First-principles data

gaseous GaCl3(NHMe2), name: trichloro(dimethylamine)gallium | G0W0@ωB97X-D3(BJ)//ωB97X-D3(BJ) | binding energy of occupied level 1, counted from the highest, with levels of like energy grouped 11.1 eV
zinc-blende ZnS(110), with one H2S for each top Zn, a third of them split into SH and H, reaction S-H* + SiH3(NiPr2) → S-SiH3* + HNiPr2 (first ligand exchange), 1.22 nm² cell | ωB97M-V//r2SCAN+rVV10 (remark: r2SCAN+rVV10 missed its lab check on barriers; a barrierless path may exist; a lower path may exist; the path ends above the lowest product, and the step's own rise may be far lower; the reference surface relaxed to a lower form) | ΔE‡_overall, largest rise from any state to a subsequent one, desorption step included 1.26 eV
amorphous oxide with a metal composition of In:Ga:Zn = 3:1:2, O atom (neighbours Zn at 1.93 Å (which has 5 O), In at 2.12 Å (5 O), In at 2.14 Å (6 O), In at 2.36 Å (6 O)), defect-free, quenched sample 7, 1 eV broadening, energy scale calibrated to ZnO's measured peak | LAK with a full core hole on r2SCAN geometries (remark: not checked against measurements; a learned potential made the glass) | O K-edge absorption cross section at the 1st of 3 peaks 0.99 Mb | σ_peak (O K-edge, 2nd of 3 peaks) 0.66 Mb | peak absorption cross section σ_peak at the oxygen K edge (3rd peak out of 3) 0.81 Mb
tetragonal P4mm PbZr0.5Ti0.5O3(001) ferroelectric capacitor with Ir(001) electrodes under short-circuit boundary conditions, 16 cation planes thick, ending in (Zr,Ti)O2 below and PbO above, ordered alloy, fcc Ir strained to fit the film, abrupt single-domain model, polarized toward the top interface | r2SCAN+rVV10 (remark: not checked against measurements) | out-of-plane polarization at the film center normalized to the bulk value 102 %